Calculated properties

Q: What does RPBE//rev-vdW-DF2 give for SiH3OC(CH3)(CHC(CH3)(O))(a) fragmentation to acac(a) + SiH3(a) on (011)-oriented IrSi with a terminating layer of Si (axes chosen so that b < a < c) (acac: acetylacetonate) (remark: not checked against measurements; a lower, chelated state may have been missed)?
A: The Δ_rE for separately adsorbed species is -1.18 eV.

Task: estimate the optB88-vdW//rev-vdW-DF2 result for CF2C(O)CC(CF3)O* → CF3C(O)CCO* + CF2* on Ir(211) (remark: not checked against measurements).
Answer: Δ_rE for separately adsorbed species -0.63 eV

Task: estimate the RPBE//r²SCAN+rVV10 result for the reaction SiH3CH3(g) → SiH2CH3* + H* (dissociative adsorption) at neighbouring atoms of two dimers in one row (bare Si and bare Si) on 2×1 reconstruction of the clean Si(001) surface (2.36 nm² cell) (remark: not checked against measurements; a state with two lone dangling bonds may have a lower, spin-polarized form).
Answer: energy of reaction, from isolated reactants to product -1.37 eV

Q: What does RPBE//rev-vdW-DF2 give for cyclo[CH(O)CHCHCHCHCH]* → C6H6* + O* on Ru(10-15) (remark: not checked against measurements)?
A: The Δ_rE for separately adsorbed species is -1.47 eV.

Task: estimate the optB88-vdW//rev-vdW-DF2 result for the dissociation of cyclo[CH(SiI3)CHCHCHCH]* into cyclo[CH(SiI2)CHCHCHCH]* and I* on the Si-terminated (011) surface of MnP-type RhSi (axes b < a < c) (remark: not checked against measurements).
Answer: Δ_rE for separately adsorbed species -2.00 eV

Q: What does optB88-vdW//rev-vdW-DF2 give for the reaction W(CH3C(CH2)(CH3)N)* → W* + CH3C(CH2)(CH3)N* on Si-terminated tetragonal WSi2(112) (remark: this method puts whole depositions too far uphill)?
A: The Δ_rE for separately adsorbed species is 0.51 eV.

Task: estimate the r²SCAN on r²SCAN+rVV10 geometries result for the reaction Zn-O + H2O → Zn-OH + H-O of one molecule with one Zn-O bond in a-Zn2SiO4 (at one 1.96 Å bond picked as typical, with the attacked Zn bonded to 4 O, and the leaving O to 1 Si and 2 Zn at angles of 113° and 121° to the bond) (remark: the same calculation in r2SCAN+rVV10 missed its lab check on reaction energies; a learned potential made the glass; other bonds change too; the search is unsure in glasses with a metal).
Answer: Δ_rE relative to the infinitely separated molecule and glass, negative if exoergic 0.22 eV

Q: What does r²SCAN+rVV10//rev-vdW-DF2 give for the formation of one Al adatom and one surface-bound acac ligand from Al(acac) adsorbed on Mo(110) (acac: acetylacetonate) (remark: this method puts whole depositions too far uphill)?
A: The Δ_rE for separately adsorbed species is 0.26 eV.

Task: estimate the optB88-vdW//rev-vdW-DF2 result for SiClF2* → SiF2* + Cl* on the Si/Ti-terminated C54-TiSi2(131) surface (lattice parameters a < b < c) (remark: not checked against measurements).
Answer: Δ_rE for separately adsorbed species -0.57 eV

Task: estimate the r²SCAN+rVV10//rev-vdW-DF2 result for the reaction Si(CH3)(CHCH2)* → SiCHCH2* + CH3* on Cu(111) (remark: not checked against measurements).
Answer: Δ_rE for separately adsorbed species 0.83 eV

Q: What does optB88-vdW//rev-vdW-DF2 give for the reaction Ti(CH3CH(CH3)O)4(NH)* → Ti(CH3CH(CH3)O)3(NH)* + CH3CH(CH3)O* on N/Ti-terminated TiN(100) (remark: this method puts whole depositions too far uphill)?
A: The Δ_rE for separately adsorbed species is 0.06 eV.

Task: estimate the RPBE//rev-vdW-DF2 result for decomposition of adsorbed Ir(CH3)(CO)3 to adsorbed Ir(CO)3 and adsorbed CH3 on Al/Ir-terminated IrAl(110) (remark: this method puts whole depositions too far uphill).
Answer: Δ_rE for separately adsorbed species -0.19 eV

Task: estimate the r²SCAN+rVV10//rev-vdW-DF2 result for COOH(a) → CO2(a) + H(a) on the Si-terminated (10-12) face of NbSi2 (remark: not checked against measurements; the surface itself rearranges).
Answer: Δ_rE for separately adsorbed species -0.27 eV

Task: estimate the r²SCAN+rVV10//rev-vdW-DF2 result for SiClI2(a) → SiClI(a) + I(a) on the Si-terminated (10-12) face of TaSi2 (remark: not checked against measurements; the surface itself rearranges).
Answer: Δ_rE for separately adsorbed species -0.51 eV

Q: What does ωB97M-V//r²SCAN+rVV10 give for the reaction Br* + H* → HBr(g) (recombinative desorption) at an atom of a step's edge and a top atom bonded to it (Si-Br and C-H) on otherwise H-passivated 4H-SiC(000-1) surface with bilayer-high steps (2.62 nm² cell) (remark: not checked against measurements)?
A: The reaction energy with products at infinite separation is 4.03 eV, the reaction energy ΔE before by-product desorption, products adsorbed is 3.73 eV and the product desorption energy is 0.30 eV.

Task: estimate the optB88-vdW//rev-vdW-DF2 result for the reaction Al(C2H5)2(Cp)* → Al(C2H5)2* + (Cp)* on Al/Rh-terminated RhAl(110) (remark: this method puts whole depositions too far uphill).
Answer: Δ_rE for separately adsorbed species 0.03 eV

Q: What does optB88-vdW//r²SCAN+rVV10 give for the reaction Ru(tmm)(CO)3 → C7H5O3Ru* + H* (by C-H scission; Ru(tmm)(CO)3 = tricarbonyl(trimethylenemethane)ruthenium) at a full inhibitor layer of butylphosphonic acid (bound by BuPO3H2 → PC4H10O3* + ½ H2; 5.4 per nm²), less one molecule per cell, on clean W(110) surface (1.48 nm² cell) (remark: not checked against measurements; the reference layer relaxed to a lower form)?
A: The reaction energy from the separated reactants to the adsorbed products is 1.26 eV.

Q: What does rev-vdW-DF2//r²SCAN+rVV10 give for the etch step *HfBr2 + HBr(g) → *HfBr2-Br + H (on 1 O) (HBr splitting its H-Br bond; once the site has reacted with 2 HBr) on bare monoclinic HfO2(001) (1.06 nm² cell) (remark: not checked against measurements; other bonds change too; the product isn't quite the equation's; the surface is metastable, as it has a lower form)?
A: The reaction energy referenced to the separated reactants is -1.18 eV.

Task: estimate the optB88-vdW//rev-vdW-DF2 result for *CH3CH + *O → *CH3C + *OH on Rh(111) (remark: not checked against measurements).
Answer: Δ_rE for separately adsorbed species -0.50 eV

Q: What does rev-vdW-DF2//r²SCAN+rVV10 give for the etch step *AlH + *H → AlH2(g) (the Al is an adatom, and takes H from the terrace) on (111) surface of aluminum carrying 0.9 H per nm² on the terrace (1.10 nm² cell) (remark: not checked against measurements; the initial surface has a lower form; the open-shell product is less sure)?
A: The ΔE_rxn (to separated products) is 1.79 eV.

Task: estimate the r²SCAN+rVV10//rev-vdW-DF2 result for the reaction Sc(N(CH3)2)2* → Sc(CH3NCH2)(N(CH3)2)* + H* on Al/Sc-terminated Al3Sc(111) (remark: this method puts whole depositions too far uphill).
Answer: Δ_rE for separately adsorbed species -0.05 eV

Q: What does RPBE//rev-vdW-DF2 give for the reaction cyclo[C(CH3)(SiCl)CHCHCHCH]* → (MeCp)* + SiCl* on Si-terminated PtSi(011) (axes b < a < c) (remark: not checked against measurements; the surface itself rearranges)?
A: The Δ_rE for separately adsorbed species is -0.13 eV.

Task: estimate the RPBE//rev-vdW-DF2 result for the reaction SiCl4* → SiCl3* + Cl* on Ru/Si-terminated CsCl-type RuSi(110) (remark: not checked against measurements).
Answer: Δ_rE for separately adsorbed species -0.61 eV

Task: estimate the PBE0-D3(BJ) on r²SCAN+rVV10 geometries result for the reaction Si-O + HF → Si-F + H-O of one molecule with one Si-O bond in amorphous SiO2 (at one 1.63 Å bond picked as typical, with the attacked Si bonded to 4 O, and the leaving O to 2 Si at an angle of 126° to the bond) (remark: the same calculation in r2SCAN+rVV10 missed its lab check on reaction energies; a learned potential made the glass).
Answer: Δ_rE relative to the infinitely separated molecule and glass, negative if exoergic 0.41 eV

Task: estimate the RPBE//rev-vdW-DF2 result for the reaction cyclo[CCHCHCHCH]* → CHCHCHCHC* on Al/Ni-terminated NiAl(110) (remark: not checked against measurements).
Answer: Δ_rE for separately adsorbed species 0.19 eV

Q: What does RPBE//rev-vdW-DF2 give for the reaction MoCp2* → Mo(cyclo[CCHCHCHCH])(Cp)* + H* on Si-terminated tetragonal MoSi2(112) (remark: this method puts whole depositions too far uphill)?
A: The Δ_rE for separately adsorbed species is -0.94 eV.

Task: estimate the rev-vdW-DF2 result for AlBrCl(a) → AlBr(a) + Cl(a) on the Al-terminated (110) face of Al3Ti (remark: this method puts whole depositions too far uphill).
Answer: Δ_rE for separately adsorbed species 0.37 eV

Task: estimate the r²SCAN+rVV10 result for the reaction N-H* + RuCp2 → N-Ru(C5H5)* + CpH (RuCp2 = bis(cyclopentadienyl)ruthenium) on a-Si3N4 slab terminated by NH2 (4.3 nm⁻²) and NH (4.3 nm⁻²) (1.16 nm² cell) (remark: not checked against measurements; its edge-sharing tetrahedra may be unusually reactive; one patch of a glass that a learned potential made; the slab has a lower form).
Answer: reaction energy from the separated reactants to the adsorbed products 0.98 eV, net reaction energy with reactants and products at infinite separation 1.96 eV and by-product desorption energy 0.98 eV

Q: What does optB88-vdW//rev-vdW-DF2 give for AlH3(N(CH3)3)* → AlH2(N(CH3)3)* + H* on Al/Co-terminated CoAl(110) (remark: this method puts whole depositions too far uphill)?
A: The Δ_rE for separately adsorbed species is -0.03 eV.

Q: What does optB88-vdW//rev-vdW-DF2 give for SiCl3OC(CH3)(CHC(CH3)(O))* → SiCl2OC(CH3)(CHC(CH3)(O))* + Cl* on Co/Si-terminated CoSi(100) (remark: not checked against measurements; a lower, chelated state may have been missed)?
A: The Δ_rE for separately adsorbed species is -1.15 eV.

Task: estimate the optB88-vdW//r²SCAN+rVV10 result for the reaction Ru(tmm)(CO)3 → Ru(tmm)(CO)2* + CO (Ru(tmm)(CO)3 = tricarbonyl(trimethylenemethane)ruthenium) at a full inhibitor layer of (dimethylamino)trimethylsilane (bound by SiMe3(NMe2) + H* → SiC3H9* + C2H7N; 2.5 per nm²) on native-oxide model for ruthenium consisting of a disordered RuO2 layer on Ru(0001) with 3.8 OH per square nanometre (1.57 nm² cell) (remark: not checked against measurements; a surface atom is drawn up, over an unknown barrier; its electronic state is in doubt; one patch of a glass that a learned potential made).
Answer: net reaction energy with reactants and products at infinite separation 1.56 eV

Q: What does rev-vdW-DF2//r²SCAN+rVV10 give for the reaction [C5H7O2]* + HfCl4 → Cl* + [C5H7O2]HfCl3* at a full inhibitor layer of acetylacetone (enol) (bound by Hacac + OH* → C5H7O2* + H2O; 3.6 per nm²) on amorphous Al2O3 with 7.2 OH per nm² (1.11 nm² cell) (remark: not checked against measurements; a product has no bond to the surface, and might desorb; one patch of a glass that a learned potential made; the slab has a lower form)?
A: The reaction energy from the separated reactants to the adsorbed products is -1.81 eV.